Relaxed structures from a DFT study of the reaction H2 → H* + H* (dissociative adsorption) on bare RuO2(110)

They can include metastable forms and reference structures, such as a clean host or a free molecule. Learned potentials proposed many of the starting structures, and made any amorphous part.

A slab (72 O and 36 Ru atoms, net moment 10.1 μB), relaxed in r2SCAN+rVV10 with the first 36 atoms held:
108
Lattice="11.253 0 0 -4.1649 10.4539 0 0 0 22.5" pbc="T T F"
O 0 0 6
O 8.683 1.742 6
O 6.114 3.484 6
O 3.544 5.227 6
O 0.975 6.969 6
O -1.594 8.711 6
O 2.367 0.725 7.229
Ru 4.341 0.871 7.229
Ru 9.967 0.871 7.229
O 6.316 1.017 7.229
O -0.202 2.467 7.229
Ru 1.772 2.613 7.229
Ru 7.398 2.613 7.229
O 3.746 2.759 7.229
O 8.481 4.21 7.229
Ru -0.797 4.356 7.229
Ru 4.829 4.356 7.229
O 1.177 4.501 7.229
O 5.911 5.952 7.229
Ru 2.26 6.098 7.229
Ru 7.886 6.098 7.229
O -1.392 6.244 7.229
O 3.342 7.694 7.229
Ru -0.31 7.84 7.229
Ru 5.316 7.84 7.229
O 7.29 7.986 7.229
O 0.773 9.436 7.229
Ru -2.879 9.582 7.229
Ru 2.747 9.582 7.229
O 4.721 9.728 7.229
O 0 0 8.457
O 8.683 1.742 8.457
O 6.114 3.484 8.457
O 3.544 5.227 8.457
O 0.975 6.969 8.457
O -1.594 8.711 8.457
O 4.342 0.871 9.102
O 1.772 2.613 9.102
O -0.797 4.355 9.102
O 7.886 6.098 9.102
O 5.316 7.84 9.102
O 2.747 9.583 9.102
Ru 5.627 0 10.327
Ru 3.057 1.742 10.327
Ru 0.487 3.484 10.327
Ru -2.082 5.227 10.327
Ru 6.601 6.969 10.327
Ru 4.031 8.711 10.327
Ru 0 0 10.417
O 1.975 0.145 10.38
O 6.709 1.596 10.38
Ru 8.683 1.742 10.417
O -0.595 1.888 10.38
O 4.14 3.339 10.38
Ru 6.114 3.484 10.417
O 8.088 3.63 10.38
O 1.57 5.081 10.38
Ru 3.544 5.227 10.418
O 5.518 5.372 10.38
O -1 6.823 10.38
Ru 0.975 6.969 10.417
O 2.949 7.115 10.38
O 7.684 8.566 10.38
Ru -1.595 8.711 10.418
O 0.379 8.857 10.38
O 5.114 10.308 10.38
O 4.342 0.871 11.567
O 1.772 2.613 11.567
O -0.797 4.356 11.567
O 7.886 6.098 11.567
O 5.316 7.84 11.567
O 2.747 9.583 11.567
O 0 0 12.342
O 8.684 1.742 12.343
O 6.114 3.484 12.342
O 3.544 5.227 12.343
O 0.975 6.969 12.342
O -1.595 8.711 12.343
Ru 4.342 0.871 13.42
Ru 1.772 2.613 13.42
Ru -0.798 4.355 13.42
Ru 7.886 6.098 13.42
Ru 5.316 7.84 13.42
Ru 2.747 9.583 13.42
O 2.38 0.744 13.611
O 6.303 0.998 13.611
O -0.189 2.486 13.611
O 3.734 2.74 13.611
O 8.494 4.229 13.611
O 1.164 4.482 13.611
O 5.925 5.971 13.611
O -1.406 6.224 13.611
O 3.355 7.714 13.611
O 7.277 7.967 13.611
O 0.785 9.456 13.611
O 4.708 9.709 13.611
Ru 9.969 0.871 13.662
Ru 7.398 2.613 13.662
Ru 4.829 4.355 13.662
Ru 2.259 6.098 13.662
Ru -0.31 7.84 13.662
Ru -2.88 9.583 13.662
O 0 0 14.777
O 8.683 1.742 14.775
O 6.114 3.485 14.778
O 3.544 5.226 14.775
O 0.975 6.969 14.777
O -1.595 8.711 14.775

A slab (2 H, 72 O and 36 Ru atoms, net moment 10.4 μB), relaxed in r2SCAN+rVV10 with the first 36 atoms held:
110
Lattice="11.253 0 0 -4.1649 10.4539 0 0 0 22.5" pbc="T T F"
O 0 0 6
O 8.683 1.742 6
O 6.114 3.484 6
O 3.544 5.227 6
O 0.975 6.969 6
O -1.594 8.711 6
O 2.367 0.725 7.229
Ru 4.341 0.871 7.229
Ru 9.967 0.871 7.229
O 6.316 1.017 7.229
O -0.202 2.467 7.229
Ru 1.772 2.613 7.229
Ru 7.398 2.613 7.229
O 3.746 2.759 7.229
O 8.481 4.21 7.229
Ru -0.797 4.356 7.229
Ru 4.829 4.356 7.229
O 1.177 4.501 7.229
O 5.911 5.952 7.229
Ru 2.26 6.098 7.229
Ru 7.886 6.098 7.229
O -1.392 6.244 7.229
O 3.342 7.694 7.229
Ru -0.31 7.84 7.229
Ru 5.316 7.84 7.229
O 7.29 7.986 7.229
O 0.773 9.436 7.229
Ru -2.879 9.582 7.229
Ru 2.747 9.582 7.229
O 4.721 9.728 7.229
O 0 0 8.457
O 8.683 1.742 8.457
O 6.114 3.484 8.457
O 3.544 5.227 8.457
O 0.975 6.969 8.457
O -1.594 8.711 8.457
O 4.341 0.871 9.1
O 1.772 2.613 9.101
O -0.797 4.355 9.1
O 7.882 6.1 9.106
O 5.316 7.84 9.107
O 2.751 9.58 9.106
Ru 5.627 0 10.321
Ru 3.057 1.742 10.326
Ru 0.487 3.485 10.326
Ru -2.082 5.227 10.321
Ru 6.591 6.976 10.338
Ru 4.041 8.705 10.338
Ru 0.001 0 10.417
O 1.975 0.145 10.38
O 6.709 1.597 10.377
Ru 8.683 1.742 10.416
O -0.596 1.888 10.38
O 4.14 3.338 10.38
Ru 6.114 3.484 10.415
O 8.088 3.63 10.377
O 1.569 5.081 10.38
Ru 3.544 5.226 10.418
O 5.517 5.373 10.382
O -0.999 6.823 10.377
Ru 0.975 6.969 10.415
O 2.95 7.114 10.382
O 7.683 8.567 10.382
Ru -1.595 8.711 10.416
O 0.379 8.857 10.377
O 5.115 10.308 10.382
O 4.341 0.871 11.566
O 1.772 2.613 11.565
O -0.797 4.355 11.567
O 7.886 6.098 11.553
O 5.316 7.84 11.591
O 2.747 9.583 11.553
O 0 -0.001 12.341
O 8.683 1.748 12.341
O 6.115 3.479 12.34
O 3.544 5.227 12.342
O 0.969 6.967 12.34
O -1.589 8.713 12.341
Ru 4.336 0.875 13.419
Ru 1.772 2.614 13.417
Ru -0.792 4.351 13.419
Ru 7.894 6.093 13.404
Ru 2.739 9.588 13.404
Ru 5.316 7.84 13.498
O 2.373 0.744 13.619
O 6.298 1.001 13.612
O -0.186 2.48 13.619
O 3.732 2.746 13.619
O 8.498 4.226 13.612
O 1.17 4.483 13.619
O 5.945 5.955 13.582
O -1.401 6.221 13.612
O 3.332 7.727 13.581
O 7.3 7.954 13.581
O 0.781 9.459 13.612
O 4.688 9.725 13.582
Ru 9.96 0.864 13.655
Ru 7.398 2.614 13.664
Ru 4.839 4.362 13.655
Ru 2.261 6.109 13.655
Ru -0.31 7.84 13.664
Ru -2.883 9.572 13.655
O 8.68 1.741 14.775
O 6.118 3.486 14.779
O 3.569 5.264 14.768
O 0.974 6.973 14.779
O -1.595 8.707 14.776
O 7.063 10.416 14.771
H 5.09 7.517 15.382
H 5.541 8.161 15.383

A slab (2 H, 72 O and 36 Ru atoms, net moment 10.3 μB), relaxed in r2SCAN+rVV10 with the first 36 atoms held:
110
Lattice="11.253 0 0 -4.1649 10.4539 0 0 0 22.5" pbc="T T F"
O 0 0 6
O 8.683 1.742 6
O 6.114 3.484 6
O 3.544 5.227 6
O 0.975 6.969 6
O -1.594 8.711 6
O 2.367 0.725 7.229
Ru 4.341 0.871 7.229
Ru 9.967 0.871 7.229
O 6.316 1.017 7.229
O -0.202 2.467 7.229
Ru 1.772 2.613 7.229
Ru 7.398 2.613 7.229
O 3.746 2.759 7.229
O 8.481 4.21 7.229
Ru -0.797 4.356 7.229
Ru 4.829 4.356 7.229
O 1.177 4.501 7.229
O 5.911 5.952 7.229
Ru 2.26 6.098 7.229
Ru 7.886 6.098 7.229
O -1.392 6.244 7.229
O 3.342 7.694 7.229
Ru -0.31 7.84 7.229
Ru 5.316 7.84 7.229
O 7.29 7.986 7.229
O 0.773 9.436 7.229
Ru -2.879 9.582 7.229
Ru 2.747 9.582 7.229
O 4.721 9.728 7.229
O 0 0 8.457
O 8.683 1.742 8.457
O 6.114 3.484 8.457
O 3.544 5.227 8.457
O 0.975 6.969 8.457
O -1.594 8.711 8.457
O 4.341 0.871 9.1
O 1.772 2.613 9.101
O -0.797 4.355 9.1
O 7.882 6.1 9.106
O 5.316 7.84 9.107
O 2.751 9.581 9.106
Ru 5.627 0 10.321
Ru 3.057 1.742 10.326
Ru 0.487 3.484 10.326
Ru -2.082 5.227 10.321
Ru 6.592 6.976 10.338
Ru 4.041 8.704 10.338
Ru 0.001 0 10.417
O 1.975 0.146 10.38
O 6.709 1.597 10.377
Ru 8.683 1.742 10.416
O -0.596 1.888 10.38
O 4.14 3.338 10.38
Ru 6.114 3.485 10.415
O 8.088 3.63 10.377
O 1.569 5.081 10.38
Ru 3.544 5.226 10.418
O 5.517 5.373 10.382
O -1 6.823 10.377
Ru 0.974 6.969 10.415
O 2.95 7.113 10.382
O 7.683 8.567 10.382
Ru -1.595 8.711 10.415
O 0.379 8.857 10.377
O 5.115 10.307 10.382
O 4.341 0.872 11.566
O 1.772 2.613 11.565
O -0.797 4.354 11.567
O 7.886 6.097 11.553
O 5.316 7.84 11.592
O 2.747 9.583 11.553
O 0 -0.001 12.341
O 8.683 1.747 12.342
O 6.115 3.479 12.34
O 3.545 5.227 12.342
O 0.968 6.967 12.34
O -1.588 8.713 12.341
Ru 4.336 0.875 13.419
Ru 1.772 2.614 13.417
Ru -0.792 4.351 13.419
Ru 7.895 6.094 13.404
Ru 2.738 9.587 13.404
Ru 5.316 7.84 13.497
O 2.374 0.744 13.619
O 6.299 1.001 13.612
O -0.187 2.479 13.618
O 3.732 2.746 13.618
O 8.498 4.226 13.612
O 1.17 4.482 13.619
O 5.944 5.957 13.584
O -1.401 6.221 13.611
O 3.33 7.727 13.579
O 7.302 7.954 13.578
O 0.781 9.459 13.611
O 4.689 9.723 13.584
Ru 9.96 0.863 13.655
Ru 7.398 2.614 13.665
Ru 4.839 4.362 13.656
Ru 2.261 6.109 13.655
Ru -0.31 7.84 13.664
Ru -2.882 9.572 13.655
O 8.679 1.741 14.775
O 6.118 3.486 14.779
O 3.568 5.264 14.768
O 0.974 6.973 14.778
O -1.594 8.708 14.776
O 7.065 10.416 14.771
H 5.068 7.536 15.384
H 5.565 8.145 15.384

A slab (2 H, 72 O and 36 Ru atoms, net moment 10.4 μB), relaxed in r2SCAN+rVV10 with the first 36 atoms held:
110
Lattice="11.253 0 0 -4.1649 10.4539 0 0 0 22.5" pbc="T T F"
O 0 0 6
O 8.683 1.742 6
O 6.114 3.484 6
O 3.544 5.227 6
O 0.975 6.969 6
O -1.594 8.711 6
O 2.367 0.725 7.229
Ru 4.341 0.871 7.229
Ru 9.968 0.871 7.229
O 6.316 1.017 7.229
O -0.202 2.468 7.229
Ru 1.772 2.613 7.229
Ru 7.398 2.613 7.229
O 3.746 2.759 7.229
O 8.481 4.21 7.229
Ru -0.797 4.356 7.229
Ru 4.829 4.356 7.229
O 1.177 4.501 7.229
O 5.911 5.952 7.229
Ru 2.26 6.098 7.229
Ru 7.886 6.098 7.229
O -1.392 6.244 7.229
O 3.342 7.694 7.229
Ru -0.31 7.84 7.229
Ru 5.316 7.84 7.229
O 7.29 7.986 7.229
O 0.773 9.436 7.229
Ru -2.879 9.582 7.229
Ru 2.747 9.582 7.229
O 4.721 9.728 7.229
O 0 0 8.457
O 8.683 1.742 8.457
O 6.114 3.484 8.457
O 3.544 5.227 8.457
O 0.975 6.969 8.457
O -1.594 8.711 8.457
O 4.338 0.873 9.106
O 1.772 2.613 9.107
O -0.793 4.353 9.106
O 7.886 6.098 9.101
O 5.316 7.84 9.102
O 2.747 9.582 9.101
Ru 5.627 0 10.321
Ru 3.047 1.749 10.338
Ru 0.497 3.477 10.338
Ru -2.082 5.227 10.322
Ru 6.601 6.969 10.326
Ru 4.031 8.711 10.326
Ru 0 -0.001 10.418
O 1.973 0.146 10.382
O 6.709 1.596 10.377
Ru 8.683 1.742 10.415
O -0.594 1.887 10.382
O 4.139 3.34 10.382
Ru 6.114 3.484 10.416
O 8.088 3.63 10.377
O 1.571 5.08 10.382
Ru 3.545 5.227 10.418
O 5.519 5.372 10.38
O -1 6.823 10.377
Ru 0.975 6.969 10.416
O 2.949 7.115 10.38
O 7.684 8.565 10.38
Ru -1.595 8.711 10.415
O 0.38 8.857 10.377
O 5.113 10.308 10.38
O 4.342 0.871 11.553
O 1.772 2.613 11.592
O -0.797 4.356 11.553
O 7.885 6.099 11.567
O 5.316 7.84 11.566
O 2.748 9.582 11.567
O 0 0 12.342
O 8.678 1.741 12.34
O 6.12 3.486 12.341
O 3.544 5.226 12.341
O 0.974 6.975 12.341
O -1.594 8.706 12.34
Ru 4.35 0.866 13.404
Ru -0.805 4.361 13.404
Ru 7.88 6.102 13.419
Ru 5.317 7.84 13.417
Ru 2.752 9.578 13.419
Ru 1.772 2.613 13.499
O 2.401 0.729 13.583
O 6.308 0.995 13.611
O -0.213 2.5 13.58
O 3.757 2.727 13.581
O 8.49 4.232 13.611
O 1.144 4.497 13.583
O 5.918 5.971 13.619
O -1.41 6.228 13.612
O 3.358 7.707 13.619
O 7.276 7.973 13.619
O 0.789 9.453 13.612
O 4.715 9.709 13.619
Ru 9.97 0.882 13.655
Ru 7.399 2.613 13.664
Ru 4.826 4.345 13.655
Ru 2.251 6.091 13.656
Ru -0.311 7.84 13.665
Ru -2.87 9.589 13.656
O 0.025 0.037 14.768
O 8.683 1.746 14.778
O 6.115 3.481 14.776
O 3.519 5.189 14.77
O 0.971 6.968 14.776
O -1.591 8.712 14.778
H 1.541 2.295 15.38
H 2.003 2.931 15.38

A slab (2 H, 72 O and 36 Ru atoms, net moment 9.2 μB), relaxed in r2SCAN+rVV10 with the first 36 atoms held:
110
Lattice="11.253 0 0 -4.1649 10.4539 0 0 0 22.5" pbc="T T F"
O 0 0 6
O 8.683 1.742 6
O 6.114 3.484 6
O 3.544 5.227 6
O 0.975 6.969 6
O -1.594 8.711 6
O 2.367 0.725 7.229
Ru 4.341 0.871 7.229
Ru 9.968 0.871 7.229
O 6.316 1.017 7.229
O -0.202 2.468 7.229
Ru 1.772 2.613 7.229
Ru 7.398 2.613 7.229
O 3.746 2.759 7.229
O 8.481 4.21 7.229
Ru -0.797 4.356 7.229
Ru 4.829 4.356 7.229
O 1.177 4.501 7.229
O 5.911 5.952 7.229
Ru 2.26 6.098 7.229
Ru 7.886 6.098 7.229
O -1.392 6.244 7.229
O 3.342 7.694 7.229
Ru -0.31 7.84 7.229
Ru 5.316 7.84 7.229
O 7.29 7.986 7.229
O 0.773 9.436 7.229
Ru -2.879 9.582 7.229
Ru 2.747 9.582 7.229
O 4.721 9.728 7.229
O 0 0 8.457
O 8.683 1.742 8.457
O 6.114 3.484 8.457
O 3.544 5.227 8.457
O 0.975 6.969 8.457
O -1.594 8.711 8.457
O 4.345 0.873 9.102
O 1.776 2.618 9.097
O -0.797 4.36 9.102
O 7.884 6.096 9.102
O 5.314 7.837 9.103
O 2.746 9.58 9.102
Ru 5.624 0.002 10.323
Ru 3.039 1.759 10.332
Ru 0.51 3.474 10.332
Ru -2.08 5.225 10.323
Ru 6.6 6.966 10.328
Ru 4.029 8.71 10.328
Ru 0 0 10.416
O 1.971 0.151 10.369
O 6.714 1.594 10.382
Ru 8.69 1.739 10.414
O -0.589 1.887 10.369
O 4.14 3.341 10.385
Ru 6.117 3.482 10.415
O 8.092 3.627 10.381
O 1.572 5.082 10.386
Ru 3.545 5.228 10.432
O 5.521 5.371 10.388
O -1.003 6.827 10.382
Ru 0.972 6.971 10.415
O 2.946 7.117 10.388
O 7.68 8.565 10.376
Ru -1.6 8.716 10.414
O 0.375 8.859 10.381
O 5.115 10.304 10.376
O 4.333 0.878 11.556
O 1.769 2.608 11.565
O -0.787 4.35 11.556
O 7.886 6.095 11.568
O 5.315 7.839 11.568
O 2.744 9.582 11.568
O 0.003 0.005 12.344
O 8.709 1.731 12.339
O -1.614 8.73 12.339
O 6.132 3.464 12.351
O 3.549 5.234 12.354
O 0.949 6.979 12.351
Ru 4.336 0.881 13.406
Ru -0.786 4.354 13.406
Ru 7.886 6.092 13.421
Ru 5.314 7.837 13.42
Ru 2.741 9.581 13.421
O 6.305 0.992 13.608
Ru 1.776 2.619 13.619
O 3.749 2.761 13.615
O 8.512 4.221 13.61
Ru 4.865 4.331 13.602
O 1.178 4.505 13.616
O 5.916 5.957 13.598
Ru 2.223 6.123 13.602
O -1.411 6.224 13.607
O 3.345 7.701 13.598
O 7.269 7.962 13.62
O 0.771 9.469 13.61
O 4.706 9.699 13.62
O 2.382 0.748 13.657
Ru 9.976 0.869 13.677
O -0.187 2.49 13.658
Ru 7.43 2.592 13.677
Ru -0.342 7.861 13.677
Ru -2.885 9.59 13.677
O 8.694 1.711 14.809
O 6.169 3.457 14.755
O 0.929 7.01 14.755
O -1.627 8.71 14.808
O 7.085 10.448 14.802
O 3.558 5.248 14.898
H 1.811 2.67 15.24
H 3.184 4.695 15.596

A slab (2 H, 72 O and 36 Ru atoms, net moment 8.4 μB), relaxed in r2SCAN+rVV10 with the first 36 atoms held:
110
Lattice="11.253 0 0 -4.1649 10.4539 0 0 0 22.5" pbc="T T F"
O 0 0 6
O 8.683 1.742 6
O 6.114 3.484 6
O 3.544 5.227 6
O 0.975 6.969 6
O -1.594 8.711 6
O 2.367 0.725 7.229
Ru 4.341 0.871 7.229
Ru 9.968 0.871 7.229
O 6.316 1.017 7.229
O -0.202 2.468 7.229
Ru 1.772 2.613 7.229
Ru 7.398 2.613 7.229
O 3.747 2.759 7.229
O 8.481 4.21 7.229
Ru -0.797 4.356 7.229
Ru 4.829 4.356 7.229
O 1.177 4.501 7.229
O 5.911 5.952 7.229
Ru 2.26 6.098 7.229
Ru 7.886 6.098 7.229
O -1.392 6.244 7.229
O 3.342 7.694 7.229
Ru -0.31 7.84 7.229
Ru 5.316 7.84 7.229
O 7.291 7.986 7.229
O 0.773 9.436 7.229
Ru -2.879 9.582 7.229
Ru 2.747 9.582 7.229
O 4.721 9.728 7.229
O 0 0 8.457
O 8.683 1.742 8.457
O 6.114 3.484 8.457
O 3.544 5.227 8.457
O 0.975 6.969 8.457
O -1.594 8.711 8.457
O 4.339 0.867 9.102
O 1.77 2.61 9.102
O -0.8 4.352 9.102
O 7.884 6.095 9.102
O 5.314 7.837 9.102
O 2.745 9.579 9.102
Ru 3.055 1.739 10.327
Ru 0.486 3.482 10.327
Ru 9.17 5.225 10.326
Ru 6.599 6.966 10.327
Ru 4.029 8.709 10.327
Ru 1.461 10.452 10.326
O 1.973 0.143 10.388
O 6.707 1.593 10.375
Ru 8.682 1.739 10.415
O -0.597 1.885 10.388
O 4.137 3.336 10.383
Ru 6.111 3.481 10.415
O 8.087 3.628 10.385
O 1.569 5.077 10.383
Ru 3.542 5.223 10.432
O 5.517 5.37 10.388
O -1.002 6.82 10.375
Ru 0.973 6.966 10.414
O 2.947 7.112 10.389
O 7.681 8.563 10.382
Ru -1.597 8.708 10.415
O 0.378 8.855 10.385
O 5.113 10.304 10.383
Ru 7.086 10.45 10.431
O 4.343 0.871 11.567
O 1.772 2.613 11.562
O -0.797 4.357 11.567
O 7.887 6.099 11.567
O 5.316 7.839 11.562
O 2.747 9.584 11.567
O 8.658 1.73 12.346
O 6.113 3.456 12.345
O 0.949 6.958 12.345
O -1.596 8.683 12.346
O 3.541 5.221 12.36
O 7.085 10.448 12.357
Ru 4.34 0.863 13.42
Ru 1.762 2.598 13.415
Ru -0.804 4.351 13.42
Ru 7.885 6.091 13.42
Ru 5.305 7.824 13.415
Ru 2.741 9.579 13.42
O 2.374 0.72 13.581
Ru 9.926 0.889 13.598
O 6.298 0.991 13.639
O -0.209 2.472 13.581
O 3.73 2.743 13.617
O 8.491 4.224 13.626
Ru 4.862 4.322 13.599
O 1.168 4.48 13.616
O 5.919 5.946 13.581
Ru 2.216 6.116 13.598
O -1.41 6.217 13.639
O 3.334 7.699 13.58
O 7.272 7.97 13.617
Ru -2.848 9.55 13.598
O 0.782 9.451 13.626
O 4.713 9.706 13.616
Ru 7.394 2.609 13.716
Ru -0.313 7.834 13.715
O 8.642 1.754 14.813
O 6.143 3.453 14.818
O 0.935 6.985 14.817
O -1.568 8.678 14.814
O 0.036 0.053 14.888
O 3.58 5.28 14.885
H 3.326 4.905 15.733
H 6.864 10.122 15.73

A slab (2 H, 72 O and 36 Ru atoms, net moment 8.9 μB), relaxed in r2SCAN+rVV10 with the first 36 atoms held:
110
Lattice="11.253 0 0 -4.1649 10.4539 0 0 0 22.5" pbc="T T F"
O 0 0 6
O 8.683 1.742 6
O 6.114 3.484 6
O 3.544 5.227 6
O 0.975 6.969 6
O -1.594 8.711 6
O 2.367 0.725 7.229
Ru 4.341 0.871 7.229
Ru 9.968 0.871 7.229
O 6.316 1.017 7.229
O -0.202 2.468 7.229
Ru 1.772 2.613 7.229
Ru 7.398 2.613 7.229
O 3.747 2.759 7.229
O 8.481 4.21 7.229
Ru -0.797 4.356 7.229
Ru 4.829 4.356 7.229
O 1.177 4.501 7.229
O 5.911 5.952 7.229
Ru 2.26 6.098 7.229
Ru 7.886 6.098 7.229
O -1.392 6.244 7.229
O 3.342 7.694 7.229
Ru -0.31 7.84 7.229
Ru 5.316 7.84 7.229
O 7.291 7.986 7.229
O 0.773 9.436 7.229
Ru -2.879 9.582 7.229
Ru 2.747 9.582 7.229
O 4.721 9.728 7.229
O 0 0 8.457
O 8.683 1.742 8.457
O 6.114 3.484 8.457
O 3.544 5.227 8.457
O 0.975 6.969 8.457
O -1.594 8.711 8.457
O 4.342 0.871 9.103
O 1.776 2.618 9.102
O -0.795 4.361 9.102
O 7.886 6.098 9.104
O 5.313 7.835 9.102
O 2.743 9.578 9.102
Ru 3.06 1.744 10.329
Ru 0.489 3.487 10.326
Ru -2.079 5.23 10.33
Ru 6.598 6.966 10.33
Ru 4.03 8.708 10.326
Ru 1.459 10.451 10.329
Ru 11.25 0.002 10.41
O 1.971 0.15 10.378
O 6.713 1.592 10.378
Ru 8.687 1.74 10.41
O -0.593 1.89 10.369
O 4.144 3.339 10.393
Ru 6.119 3.481 10.414
O 8.094 3.629 10.379
O 1.571 5.082 10.388
Ru 3.543 5.226 10.425
O 5.519 5.368 10.392
O -1 6.828 10.393
Ru 0.976 6.969 10.425
O 2.948 7.114 10.388
O 7.678 8.567 10.379
Ru -1.6 8.715 10.414
O 0.375 8.857 10.393
O 5.112 10.305 10.369
O 4.342 0.871 11.571
O 1.775 2.619 11.564
O -0.792 4.359 11.568
O 7.886 6.098 11.565
O 5.311 7.836 11.569
O 2.744 9.577 11.563
O 11.236 0.013 12.337
O 8.7 1.729 12.337
O 6.147 3.453 12.35
O 3.546 5.235 12.363
O 0.974 6.96 12.362
O -1.628 8.742 12.35
Ru 4.342 0.871 13.426
Ru 1.773 2.611 13.416
Ru -0.792 4.362 13.423
Ru 7.886 6.098 13.419
Ru 5.311 7.833 13.423
Ru 2.746 9.585 13.416
O 2.373 0.756 13.625
O 6.311 0.986 13.624
O -0.184 2.494 13.619
O 3.747 2.755 13.607
O 8.512 4.229 13.622
Ru 4.888 4.322 13.596
O 1.186 4.495 13.619
O 5.923 5.949 13.58
Ru 2.259 6.098 13.592
O -1.404 6.247 13.58
O 3.332 7.701 13.618
Ru -0.369 7.873 13.595
O 7.259 7.967 13.622
O 0.773 9.44 13.607
O 4.704 9.702 13.619
Ru 9.969 0.871 13.672
Ru 7.436 2.591 13.68
Ru -2.917 9.604 13.681
O 11.23 0.015 14.821
O 8.707 1.726 14.819
O 6.176 3.443 14.769
O -1.656 8.753 14.767
O 3.615 5.27 14.897
O 0.903 6.926 14.899
H 3.313 4.802 15.682
H 1.208 7.396 15.681
